Q: What does DFT-HSE06 give for a nearest-neighbor Hf_Zr–N_O pair in m-zirconia?
A: The binding energy (positive if they attract) (Fermi level at mid-gap) is 0.00 eV, the binding energy (positive if they attract) (Fermi level at the conduction band's bottom) is 0.00 eV and the binding energy (positive if they attract) (between neutral defects) is 0.02 eV.

Task: estimate the DFT-r2SCAN result for N on O's site next to a vacancy of Al in theta-Al2O3 (C2/m) (remark: N_O–v_Al can rearrange into a lower defect).
Answer: binding energy (positive if they attract) (N_O(+1) + v_Al(0) → N_O–v_Al(+1)) 4.26 eV, binding energy (positive if they attract) (N_O(+1) + v_Al(-1) → N_O–v_Al(0)) 3.03 eV and binding energy (positive if they attract) (N_O(0) + v_Al(-2) → N_O–v_Al(-2)) 0.98 eV

Task: estimate the DFT-r2SCAN result for a nearest-neighbor Si_C–Hᵢ pair in cubic diamond (carbon).
Answer: binding energy (positive if they attract) (Si_C(0) + H_i(+1) → Si_C–H_i(+1)) 0.24 eV and binding energy (positive if they attract) (Si_C(0) + H_i(-1) → Si_C–H_i(-1)) -0.12 eV

Q: What does DFT-HSE06 give for interstitial H next to interstitial H in monoclinic HfO2 (P21/c)?
A: The binding energy (positive if they attract) (H_i(+1) + H_i(+1) → H_i–H_i(+2)) is -0.15 eV, the binding energy (positive if they attract) (H_i(-1) + H_i(+1) → H_i–H_i(0)) is 1.04 eV and the binding energy (positive if they attract) (H_i(-1) + H_i(-1) → H_i–H_i(-2)) is -0.09 eV.

Q: What does DFT-r2SCAN give for a nearest-neighbor F_O–Sr_Hf pair in ordered Hf₀.₅Zr₀.₅O₂ (Pc, No. 7) (an ordered alloy) (remark: the host may rearrange around F_O–Sr_Hf(+1))?
A: The binding energy (positive if they attract) (F_O(+1) + Sr_Hf(0) → F_O–Sr_Hf(+1)) is 0.49 eV.

Q: What does PBE0 give for Si on In's site next to Zn on In's site in bixbyite In2O3 (Ia-3)?
A: The binding energy (positive if they attract) (Si_In(+1) + Zn_In(0) → Si_In–Zn_In(+1)) is 0.76 eV and the binding energy (positive if they attract) (Si_In(+1) + Zn_In(-1) → Si_In–Zn_In(0)) is 0.61 eV.

Q: What does DFT-HSE06 give for a nearest-neighbor Mg_Ga–Hᵢ pair in wurtzite gallium nitride (P6₃mc, No. 186)?
A: The binding energy (positive if they attract) (Mg_Ga(-1) + H_i(+1) → Mg_Ga–H_i(0)) is 1.02 eV.

Task: estimate the PBE0 result for Al on Ga's site next to N on O's site in β-Ga2O3 (C2/m) (remark: Al_Ga–N_O(+3) has rearranged away from the named sites).
Answer: binding energy (positive if they attract) (Al_Ga(0) + N_O(+3) → Al_Ga–N_O(+3)) -0.07 eV

Q: What does DFT-r2SCAN give for C on Si's site next to a vacancy of O in α-quartz SiO2 (P3221) (remark: some electrons of C_Si–v_O(-3) may be the host's own; C_Si–v_O(-3) may not be converged; some electrons of C_Si(-2) may be the host's own; the host may rearrange around C_Si(-2))?
A: The binding energy (positive if they attract) (C_Si(-2) + v_O(-1) → C_Si–v_O(-3)) is 1.74 eV.

Task: estimate the DFT-HSE06 result for a nearest-neighbor N_O–Va_Cu pair in cuprous oxide (Pn3̄m, No. 224) (remark: the host may rearrange around v_Cu(0)).
Answer: binding energy (positive if they attract) (N_O(0) + v_Cu(0) → N_O–v_Cu(0)) 0.12 eV

Q: What does DFT-HSE06 give for a nearest-neighbor N_O–N_O pair in wurtzite zinc oxide (P6₃mc, No. 186)?
A: The binding energy (positive if they attract) (N_O(+1) + N_O(+1) → N_O–N_O(+2)) is 3.70 eV, the binding energy (positive if they attract) (N_O(-1) + N_O(0) → N_O–N_O(-1)) is 0.39 eV and the binding energy (positive if they attract) (N_O(-1) + N_O(-1) → N_O–N_O(-2)) is -0.47 eV.

Q: What does DFT-HSE06 give for a nearest-neighbor Zr_Y–Va_Y pair in cubic yttrium oxide (remark: the host may rearrange around Zr_Y–v_Y(+2); the host may rearrange around v_Y(+1))?
A: The binding energy (positive if they attract) (Zr_Y(+1) + v_Y(+1) → Zr_Y–v_Y(+2)) is 0.11 eV.

Task: estimate the DFT-HSE06 result for a complex of a B-on-Si substitution and a vanadium-on-Si substitution in 4H-silicon carbide.
Answer: binding energy (positive if they attract) (B_Si(-1) + V_Si(+1) → B_Si–V_Si(0)) 0.57 eV, binding energy (positive if they attract) (B_Si(-1) + V_Si(0) → B_Si–V_Si(-1)) 0.12 eV and binding energy (positive if they attract) (B_Si(-1) + V_Si(-1) → B_Si–V_Si(-2)) -0.39 eV

Task: estimate the DFT-HSE06 result for a nearest-neighbor Ge_Si–Sb_Si pair in diamond cubic silicon (Fd3̄m, No. 227).
Answer: binding energy (positive if they attract) (Ge_Si(0) + Sb_Si(+1) → Ge_Si–Sb_Si(+1)) 0.02 eV

Task: estimate the DFT-HSE06 result for a nearest-neighbor N_O–Si_La pair in hexagonal lanthanum oxide (remark: N_O–Si_La(+6) may not be converged; the host may rearrange around N_O(+7); N_O(+7) may not be converged).
Answer: binding energy (positive if they attract) (Fermi level at the host's own trapped hole's level) 0.29 eV